DFT results

## GeMnY in P4/nmm
r²SCAN results
450 nm reflectance: 45 %
550 nm reflectance: 47 %
633 nm reflectance: 53 %
650 nm reflectance: 52 %